DFT results

Formula  Space group  Case  Theory  Minimum optical phonon frequency ω_min at the Γ point (imaginary modes negative) [cm^-1]
SiGe7  Pmm2  -  RPBE  72.23
InGa3Se3S  P3m1  -  PET-MAD-S 1.6+D3(BJ) (machine-learned potential)  20.03
CoAuSn8  C222, No. 21  -  MACE-MPA-0 (machine-learned potential)  39.76
WMoCuAl5  P4/mmm, No. 123  -  SevenNet-0 (machine-learned potential)  80.82
ordered Cd0.5Hg0.5Te  P3m1, No. 156  -2% uniaxial strain along [11-20]  PBEsol  22.32
MoRu  P4/mmm, No. 123  on the lattice of MoCu  r2SCAN  163.9
ordered AlP0.5Sb0.5  P3m1, No. 156  -  PBEsol  62.44
Fe5Co2PtNi2  P4/mmm, No. 123  -  PET-OMat-S (machine-learned potential)  69.47
B4P2AsSb  Pmm2  -  LDA  140.9
Fe6Co5Ni  Cmmm, No. 65  -  EAM (force field)  79.58
Na2TiMoO6  Pmm2, No. 25  -  PET-OMat-S (machine-learned potential)  -155.0
NaYZn6P5  I4mm, No. 107  -  SevenNet-0 (machine-learned potential)  -56.44